{"formula": "SrBaSi", "sg": "Pnma", "case": "temperature: 300", "xc": "Boltzmann equation in r2SCAN", "average κ_L (r2SCAN, 300 K) [W/(m·K)]": 1.25, "lowest principal lattice thermal conductivity at room temperature from the phonon Boltzmann equation with r2SCAN force constants [W/(m·K)]": 1.09, "r2SCAN Boltzmann-transport lattice thermal conductivity anisotropy (highest/lowest direction) at room temperature": 1.25, "mean relative spectral width of the phonon modes at room temperature from Boltzmann transport theory at the r²SCAN level [%]": 2.19, "Wigner coherence term as a fraction of the total lattice thermal conductivity at room temperature (r2SCAN, Boltzmann transport) [%]": 8.10}
{"formula": "rubidium aluminate (RbAlO2)", "sg": "Pbca", "xc": "r2SCAN meta-GGA", "net spin moment [Bohr magnetons per atom]": 0.0}